Calculated properties

When the point defect Ga_Ca in powellite (calcium molybdate) (1 in every 4 substituted) is calculated with HISS (remark: doubtful: differences from other cells or methods may come from unequal k-meshes, smearings or other settings), the largest spin moment on one atom is 0.191 μB.
We ran r²SCAN+D3(BJ) on the point defect Ga_Sb (3-fold site) in Sb2AsS2 (space group C2/m, monoclinic) (1 in every 12 substituted) and found that its lattice constant a is 10.86 Å, its lattice constant b is 3.951 Å, its lattice constant c is 12.53 Å, its mean distance from the doped site to its 3 nearest neighbours is 2.367 Å and its change in volume per atom is 0.307 %.
We ran LDA on the neutral point defect V_Ba (site 1 of 3) in Ba5Ag2Sn (space group Fmmm, orthorhombic) (32-atom supercell, elemental reference states) (remark: doubtful: it includes the strain energy of another functional's geometry) and found that its defect formation energy is 1.59 eV.
When the neutral point defect V_Ni (14-fold site) in SrNi6P2 (space group P4/mmm, tetragonal) (36-atom supercell, elemental reference states) is calculated with PBEsol, the defect formation energy is 1.10 eV.
We ran MS-B86bl on MnFe4Pt4Ni (space group P4mm) (remark: not the ground state) and found that its density of states within about 0.4 eV of the Fermi level is 0.666 states/eV per atom, its spin polarisation near the Fermi level is -45.18 % and its largest spin moment on one atom is 3.761 μB.
When HgZn4Se2S2Te (space group Pm, monoclinic) is calculated with PBE0 (remark: doubtful: it includes the strain energy of another functional's geometry), the energy of mixing from HgZn4Se4Te and HgZn4S4Te in the R3m structure is 5.736 meV/atom.
We ran r²SCAN on Fe substituting for Zn in Zr3Zn4Se (space group I4/mcm) (1 in 16) and found that its lattice constant a is 7.366 Å, its lattice constant c is 10.33 Å, its mean distance from the doped site to its 3 nearest neighbours is 2.535 Å and its change in volume per atom is -0.269 %.
When the neutral point defect V_B in NbBSe (space group R-3m, rhombohedral) (24-atom supercell, elemental reference states) is calculated with LDA (remark: doubtful: it includes the strain energy of another functional's geometry), the defect formation energy is 2.69 eV.